DFT results

formula, symmetry, system, theory, result
monoclinic Cu2ZnGeSe2S2, C2, -, "AMSET without the carriers' screening of phonons (r2SCAN's bands fitted to HSE06's, with spin-orbit coupling)", "AMSET electron drift mobility at T = 600 K 245 cm²/(V s); (S²σ)_max (n-type, T = 600 K, AMSET) 11.7 μW/(cm K²); AMSET thermopower at n = 10¹⁹ cm⁻³ and T = 600 K -196 μV K⁻¹; peak n-type ZT at 600 K with an assumed lattice thermal conductivity 0.41; μe (AMSET, 600 K, second-best axis) 249 cm²/(V s); inverse electron lifetime due to polar phonons in the impurity-free crystal at 600 K 32.8 per ps"
trigonal MgZn4Te5, P3m1, -, "AMSET without the carriers' screening of phonons (r2SCAN's bands fitted to HSE06's, with spin-orbit coupling)", "AMSET electron drift mobility at T = 600 K 199 cm²/(V s); (S²σ)_max (n-type, T = 600 K, AMSET) 6.0 μW/(cm K²); AMSET thermopower at n = 10¹⁹ cm⁻³ and T = 600 K -170 μV K⁻¹; peak n-type ZT at 600 K with an assumed lattice thermal conductivity 0.26; μe (AMSET, 600 K, second-best axis) 228 cm²/(V s); inverse electron lifetime due to polar phonons in the impurity-free crystal at 600 K 48.5 per ps"
kesterite-type Cu2ZnSnS4, -, -, "AMSET without the carriers' screening of phonons (r2SCAN's bands fitted to HSE06's, with spin-orbit coupling)", "AMSET electron drift mobility at T = 600 K 215 cm²/(V s); (S²σ)_max (n-type, T = 600 K, AMSET) 7.4 μW/(cm K²); AMSET thermopower at n = 10¹⁹ cm⁻³ and T = 600 K -185 μV K⁻¹; peak n-type ZT at 600 K with an assumed lattice thermal conductivity 0.36; μe (AMSET, 600 K, second-best axis) 214 cm²/(V s); inverse electron lifetime due to polar phonons in the impurity-free crystal at 600 K 34.4 per ps"
orthorhombic Sb2S3, Pnma, -, "AMSET without the carriers' screening of phonons (r2SCAN's bands fitted to HSE06's, with spin-orbit coupling)", "AMSET electron drift mobility at T = 600 K 11 cm²/(V s); (S²σ)_max (n-type, T = 600 K, AMSET) 8.0 μW/(cm K²); AMSET thermopower at n = 10¹⁹ cm⁻³ and T = 600 K -396 μV K⁻¹; peak n-type ZT at 600 K with an assumed lattice thermal conductivity 0.38; μe (AMSET, 600 K, second-best axis) 6 cm²/(V s); inverse electron lifetime due to polar phonons in the impurity-free crystal at 600 K 253.2 per ps"
cubic ReTeSe, F-43m, -, "AMSET without the carriers' screening of phonons (r2SCAN's bands fitted to HSE06's, with spin-orbit coupling)", "AMSET electron drift mobility at T = 600 K 37 cm²/(V s); (S²σ)_max (n-type, T = 600 K, AMSET) 38.3 μW/(cm K²); peak n-type ZT at 600 K with an assumed lattice thermal conductivity 1.35; μe (AMSET, 600 K, second-best axis) 37 cm²/(V s); inverse electron lifetime due to polar phonons in the impurity-free crystal at 600 K 15.5 per ps; polar optical phonon (POP) fraction of intrinsic electron scattering at 600 K 89 %"
monoclinic CuGaSeS, Cc, "temperature: 600, bands: hse06, carriers: electrons, doping: 19", "AMSET without the carriers' screening of phonons (r2SCAN's bands fitted to HSE06's, with spin-orbit coupling)", "AMSET electron drift mobility at T = 600 K 221 cm²/(V s); μe (AMSET, 600 K, second-best axis) 222 cm²/(V s); polar optical phonon (POP) fraction of intrinsic electron scattering at 600 K 94 %; inverse electron lifetime due to polar phonons in the impurity-free crystal at 600 K 41.3 per ps; electron drift mobility μ computed using AMSET at a carrier density of 10¹⁹ cm⁻³ and 600 K 146 cm²/(V s); electrical conductivity at an electron concentration of 10¹⁹ cm⁻³ and 600 K (AMSET) 235 S/cm"
CaCu2O4, I41/a, -, "AMSET without the carriers' screening of phonons (r2SCAN's bands fitted to HSE06's, with spin-orbit coupling)", "AMSET electron drift mobility at T = 600 K 7 cm²/(V s); (S²σ)_max (n-type, T = 600 K, AMSET) 8.6 μW/(cm K²); AMSET thermopower at n = 10¹⁹ cm⁻³ and T = 600 K -460 μV K⁻¹; peak n-type ZT at 600 K with an assumed lattice thermal conductivity 0.41; μe (AMSET, 600 K, second-best axis) 8 cm²/(V s); inverse electron lifetime due to polar phonons in the impurity-free crystal at 600 K 106.9 per ps"